DFT results

Cl3Sc2Se3Y (space group P2/c) by r²SCAN+rVV10 → holes' distance to the next band at their edge 0.42 eV, electrons' least distance to the next band, among the states near their edge 0.00 eV, holes' least distance to the next band, among the states near their edge 0.33 eV, distance from the electrons' edge to the other spin's 0.00 eV, distance from the holes' edge to the other spin's 0.00 eV, mean hole mass within the layers 0.43 mₑ
AsPSe6Zn2 (space group R3) by r²SCAN+rVV10 → holes' distance to the next band at their edge 0.62 eV, electrons' least distance to the next band, among the states near their edge 0.62 eV, holes' least distance to the next band, among the states near their edge 0.30 eV, mean hole mass within the layers 0.50 mₑ
ordered Ta0.5Nb0.5O2Cl (space group P2_1/m) by r²SCAN+rVV10 → holes' distance to the next band at their edge 0.12 eV, electrons' least distance to the next band, among the states near their edge 0.18 eV, holes' least distance to the next band, among the states near their edge 0.01 eV, mean electron mass within the layers 0.36 mₑ